A (001)-oriented slab of RbBr (rubidium bromide) (around 10 Å in thickness) was studied in PBEsol, where its electron affinity equals 1.57 eV.
Within PBEsol, C-site Cl in δ-tungsten carbide (1 of 18 replaced) is found to have a substitution energy E$_{sub}$ of 3.33 eV.
Within PBE, hexagonal graphite (carbon) is found to have a computed electronic band gap of 0.00 eV. As measured, it has a band gap of 0.0 eV (graphite, 0 K).
A neutral Co vacancy (4-fold site) in Co3Al2GeO8 (space group Imm2) (28-atom cell, from the pure elements) was studied in r²SCAN (remark: doubtful: it includes the strain energy of another functional's geometry), where its defect formation energy equals 3.13 eV.
A sheet of alpha-HgI2 (space group P42/nmc) (1 layer) was studied in r2SCAN+D3(BJ), where its valence band maximum below the vacuum level equals 6.42 eV.
Within HSE06@PBE, a 2D sheet of Sb$_2$S$_3$ (antimony trisulfide) (space group P$\bar{3}$m1, trigonal) (thickness 1 layer) is found to have a computed electronic band gap of 1.20 eV. In experiments on bulk Sb2S3 (Pnma), the band gap is 1.7 eV (0 K).
A 2D sheet of NbWSe$_4$ (space group C2/m, monoclinic) (thickness 1 layer) was studied in r2SCAN+D3(BJ), where its average DOS within approximately ±0.2 eV of the Fermi level equals 0.478 states/eV per atom.
Within PBE, NiPtMn2 (space group I4/mmm) (remark: not the ground state) is found to have a net spin moment of 2.19 μB per atom.
Ni6MnO8 (space group R-3m) was studied in PBEsol+U, where its largest single-site spin moment (m$_{max}$) equals 3.052 μ_B.
Within HSE06@PBE, the neutral O interstitial in In$_2$Al$_2$PAs$_3$ (space group R3m, rhombohedral) (32 atoms per supercell) is found to have a computed largest gap near E$_F$ of 1.546 eV and a computed energy gap between occupied and unoccupied states of 1.546 eV.
A neutral Cd-on-Hg antisite defect in Cs$_4$HgCdTe$_2$ (space group R$\bar{3}$m, rhombohedral) (-2% biaxial strain in the (0001) plane (cubic {111}), 32-atom supercell, referenced to the pure elements) was studied in rev-vdW-DF2 (remark: doubtful: it includes the strain energy of another functional's geometry), where its defect formation energy equals 0.52 eV.
Fe$_8$Co$_4$NiPd$_3$ (space group Pmm2, orthorhombic) was studied in optB88-vdW, where its computed electronic band gap equals 0.00 eV.
The (001) facet of YNbO$_4$ (yttrium niobate) (space group P2$_1$, monoclinic) (d$_{slab}$ = 15.8 Å) was studied in PBE, where its valence band maximum below the vacuum level equals 3.51 eV.
The neutral Zn vacancy in ZnO (zinc oxide) (space group Immm, orthorhombic) ((110) biaxial strain ε = -1%, 32-atom cell, O-rich limit) was studied in PBE, where its defect formation energy equals 1.08 eV.
Within r²SCAN, the neutral Cd vacancy in Na$_2$SrCdSb$_2$ (space group Pmc2$_1$, orthorhombic) (24-site supercell, all Δμ = 0 relative to the elemental phases) is found to have a defect formation energy of 1.98 eV.
Within PET-OMat-S (machine-learned potential), the (110) facet of MnFe$_2$Ni$_3$ (space group Pmmm, orthorhombic) (d$_{slab}$ = 8.1 Å) is found to have a surface energy σ of 2.03 J/m2.
Within PET-MAD-S 1.6 (machine-learned potential), Li$_2$AsPSe$_4$ (space group P1, triclinic) is found to have a transverse acoustic velocity v$_T$ in polycrystalline form of 1.910 km/s and a Debye temperature from elastic constants of 223.1 K.
The (11$\bar{2}$0) facet of Si$_2$CGe (space group R3m, rhombohedral) (d$_{slab}$ = 5.1 Å) was studied in MACE-MPA-0 (machine-learned potential), where its surface energy σ equals 0.86 J/m2.
The (100) facet of ZrO$_2$ (zirconia) (space group Pca2$_1$, orthorhombic) (d$_{slab}$ = 5.3 Å) was studied in PBE, where its electron affinity equals 3.50 eV. In the lab, ZrO2 (phase not stated) shows an electron affinity of 2.5 eV.
Within r2SCAN+rVV10, a sheet of Zr3TaSe8 (space group P2/m) (2 layers) is found to have an average DOS within approximately ±0.2 eV of the Fermi level of 0.285 states/eV per atom.
Within BLYP, rock-salt nickel hydride is found to have an enthalpy of formation of 0.03 eV per atom. Experiment gives NiH (Fm-3m) a formation enthalpy of -0.0228 eV/atom.
L11 NiCu was studied in PBEsol (remark: doubtful), where its average DOS within approximately ±0.4 eV of the Fermi level equals 0.917 states/eV per atom, its spin polarization near E$_F$ equals -19.33 % and its largest single-site spin moment (m$_{max}$) equals 0.202 μ_B.
NaNO$_2$ (sodium nitrite) (space group Imm2, orthorhombic) was studied in PBEsol, where its enthalpy of formation equals -0.96 eV per atom. Measurements on it find a formation enthalpy of -358.65 kJ/mol, or -0.92929 eV/atom (298 K).
Within HSE06, S-site As in InS (indium monosulfide) (space group Pnnm, orthorhombic) (12.5% As doping) is found to have a computed largest gap near E$_F$ of 1.093 eV and a computed energy gap between occupied and unoccupied states of 0.000 eV. As measured, undoped InS (orthorhombic, Pnnm) has a band gap of 2.07 eV (4.2 K).